Simulation summary

When BaSrSeSO8 [P3m1] is calculated with r2SCAN+D3(BJ)-ATM (remark: doubtful: the cell and its end members may not have kept one structure), the formation energy referenced to the P-3m1 phases of BaSrS2O8 and BaSrSe2O8 is 5.168 meV atom⁻¹.